{"compound": "Na2TiMoO6", "space_group": "R3", "system": "-1.5% biaxial strain in the (0001) plane", "method": "DFT-PBEsol", "energy relative to the unstrained cell [meV/atom]": 4.419, "mean in-plane stress, positive in tension [GPa]": -4.059}
{"compound": "HfZrSn2Se8", "system": "sheet, -2.4% uniaxial strain along a shortest lattice vector", "method": "optB88-vdW", "remark": "doubtful", "energy relative to the unstrained cell [meV/atom]": 4.168}
{"compound": "TaCoAl10", "space_group": "R-3", "system": "-1.6% biaxial strain in the (0001) plane", "method": "EAM (force field)", "remark": "doubtful: it relaxed to a cell whose proportions differ from the given one's by over 8%", "energy relative to the unstrained cell [meV/atom]": 4.875, "mean in-plane stress, positive in tension [GPa]": -3.105}
{"compound": "bulk Janus 3R-MoSSe", "system": "(0001) in-plane biaxial strain of -2%", "method": "PBE+D3(BJ)", "energy relative to the unstrained cell [meV/atom]": 11.88, "mean in-plane stress, positive in tension [GPa]": -5.349}
{"compound": "YScAl2O6", "space_group": "P-3m1", "system": "+1.2% biaxial strain in the (10-10) plane", "method": "DFT-PBEsol", "energy relative to the unstrained cell [meV/atom]": 2.808, "mean in-plane stress, positive in tension [GPa]": 3.530}
{"compound": "CdZnS2", "space_group": "P3m1", "system": "-3% biaxial strain in the (11-20) plane, other dimensions held", "method": "Stillinger-Weber (force field)", "energy relative to the unstrained cell [meV/atom]": 25.58, "mean in-plane stress, positive in tension [GPa]": -6.608}
{"compound": "monoclinic Ge3Si3N8", "space_group": "C2", "system": "(001) in-plane biaxial strain of +0.8%", "method": "DFT-PBEsol", "energy relative to the unstrained cell [meV/atom]": 1.933, "mean in-plane stress, positive in tension [GPa]": 3.753}
{"compound": "monoclinic Ba2LaTaO6", "space_group": "C2/m", "system": "(001) in-plane biaxial strain of -1%", "method": "DFT-PBEsol", "energy relative to the unstrained cell [meV/atom]": 1.928, "mean in-plane stress, positive in tension [GPa]": -1.796}